First-principles data

[r2SCAN meta-GGA] MgZnSi2As4 in I-4, at 300 K: κ_lat (a axis) = 16 W/m-K, κ_ph ∥ b = 16 W/m-K, κ_L along c = 16 W/m-K